Calculated properties

compound	symmetry	theory	G [GPa]	Young's modulus [GPa]	transverse contraction ratio	density ρ [g cm⁻³]	bulk modulus −V(∂P/∂V) [GPa]	universal elastic anisotropy index
W2PdPt3	#25	DFT-r2SCAN	140	365	0.30	19.4	302	0.57